TaSTe (space group I-4m2), neutral Ta vacancy, 24-atom cell by GGA-PBE (remark: doubtful) => density of states N(E) averaged over approximately EF ± 0.4 eV 0.497 states/eV per atom
Si3C2 (space group R-3m), neutral C-on-Si antisite (next to 1 C), 40-atom cell by GGA-PBE => density of states N(E) averaged over approximately EF ± 0.4 eV 0.113 states/eV per atom
Co2FeNi (space group P4/mmm), Ni-site Zn (ZnNi), 12.5% Zn by PW91 => density of states N(E) averaged over approximately EF ± 0.4 eV 0.942 states/eV per atom, spin polarization near the Fermi level -51.37 %, net spin magnetization integrated over the cell 50.81 μB, maximum spin magnetic moment on a single atom 2.693 μB
copper aluminum telluride (space group R-3m), Cu-site Cd (CdCu), 1 in 7 by SCAN (remark: doubtful) => density of states N(E) averaged over approximately EF ± 0.4 eV 0.311 states/eV per atom
SnGe3 (space group P3m1) by LDA => density of states N(E) averaged over approximately EF ± 0.4 eV 0.090 states/eV per atom
C2SiZr (space group Pmc21) by GGA-PBE => density of states N(E) averaged over approximately EF ± 0.4 eV 0.058 states/eV per atom
CSi3 (space group R-3) by r²SCAN => density of states N(E) averaged over approximately EF ± 0.4 eV 0.129 states/eV per atom
D019 SnTi3 (space group P63/mmc) by GGA-PBEsol => density of states N(E) averaged over approximately EF ± 0.4 eV 1.174 states/eV per atom
BrCY (space group C2/m), neutral Br antisite on the C site (BrC), 24-atom cell by vdW-DF-cx => density of states N(E) averaged over approximately EF ± 0.4 eV 0.221 states/eV per atom
MgGa3 (space group P63/mmc), Pb substituting for Mg, 1 in 6 by SCAN => density of states N(E) averaged over approximately EF ± 0.4 eV 0.399 states/eV per atom
Al6MoW (space group P-1) by revTPSS => density of states N(E) averaged over approximately EF ± 0.4 eV 0.483 states/eV per atom, spin polarization near the Fermi level 8.69 %, maximum spin magnetic moment on a single atom 0.463 μB
FeNi2 (space group I4/mmm) by GGA-PBEsol => density of states N(E) averaged over approximately EF ± 0.4 eV 1.019 states/eV per atom, spin polarization near the Fermi level -40.35 %, polycrystalline shear modulus in the Voigt-Reuss-Hill approximation 97.68 GPa, aggregate Young's modulus Y (VRH) 253.8 GPa, elastic stiffness coefficient c11 371.6 GPa, elastic stiffness coefficient c12 69.40 GPa
GaInSb2 (space group Cm), Ga-site Zn (ZnGa) (6-fold site), 1 in 8 by LDA => density of states N(E) averaged over approximately EF ± 0.4 eV 0.402 states/eV per atom
L12 Ag3In, neutral H interstitial (H_i), 32-atom cell by revPBE (remark: doubtful: the k-mesh, or the interpolation on it, may be too coarse) => density of states N(E) averaged over approximately EF ± 0.4 eV 0.285 states/eV per atom
HfZrCN (space group R3m), S substituting for C, 1 in 7 by LAK => density of states N(E) averaged over approximately EF ± 0.4 eV 0.228 states/eV per atom
Co3GeSi2Ti3 (space group P-6), Si-site Sb (SbSi) (next to 3 Co and 6 Ti), 1 in 6 by GGA-PBE => density of states N(E) averaged over approximately EF ± 0.4 eV 0.768 states/eV per atom
N2TiZr (space group P3m1), neutral vacant N site (VN), 36-atom cell by r²SCAN => density of states N(E) averaged over approximately EF ± 0.4 eV 0.326 states/eV per atom
Al5Cu2Rh5Ti2 (space group P4mm) by GGA-PBEsol => density of states N(E) averaged over approximately EF ± 0.4 eV 0.496 states/eV per atom, spin polarization near the Fermi level 1.47 %
CoCuNi (space group P3m1) by revPBE => density of states N(E) averaged over approximately EF ± 0.4 eV 1.032 states/eV per atom, spin polarization near the Fermi level -63.51 %, maximum spin magnetic moment on a single atom 1.646 μB
B27 titanium monosilicide, Ti-site vanadium, 12.5% V by r²SCAN => density of states N(E) averaged over approximately EF ± 0.4 eV 0.424 states/eV per atom
rock salt tantalum monocarbide (space group Fm-3m), Ta-site W (WTa), 1 in 16 by GGA-PBE => density of states N(E) averaged over approximately EF ± 0.4 eV 0.316 states/eV per atom
manganese(II) phosphide (space group C2/m), neutral vacant Mn site (VMn) (11-fold site), 30-atom cell by GGA-PBE => density of states N(E) averaged over approximately EF ± 0.4 eV 0.859 states/eV per atom, spin polarization near the Fermi level -11.23 %, net spin magnetization integrated over the cell 24.63 μB, maximum spin magnetic moment on a single atom 2.414 μB
YScB4 (space group Immm) by LDA => density of states N(E) averaged over approximately EF ± 0.4 eV 0.321 states/eV per atom
Ir7Sc4Si6 (space group Im-3m) by LAK => density of states N(E) averaged over approximately EF ± 0.4 eV 0.398 states/eV per atom
N3Ta2V (space group P3), Ta-site Ti (Ti_Ta) (site 2 of 4), 8.33% Ti by LDA => density of states N(E) averaged over approximately EF ± 0.4 eV 0.177 states/eV per atom
MoN2W (space group P3m1) by GGA-PBE => density of states N(E) averaged over approximately EF ± 0.4 eV 0.402 states/eV per atom
HfN6NbTi2Zr2 (space group Pm) by GGA-PBE => density of states N(E) averaged over approximately EF ± 0.4 eV 0.416 states/eV per atom
Ti6NbN7 (space group R-3m) by vdW-DF-cx => density of states N(E) averaged over approximately EF ± 0.4 eV 0.427 states/eV per atom
gold by AM05 => density of states N(E) averaged over approximately EF ± 0.4 eV 0.323 states/eV per atom
CPTiW (space group R3m) by LDA => density of states N(E) averaged over approximately EF ± 0.4 eV 0.495 states/eV per atom
S3SnTeTi (space group P3m1), Te-site Sb (SbTe), 1 in 4 by PBE+D3(BJ) => density of states N(E) averaged over approximately EF ± 0.4 eV 0.264 states/eV per atom
YAg2 (space group I4/mmm) by GGA-PBE => density of states N(E) averaged over approximately EF ± 0.4 eV 0.393 states/eV per atom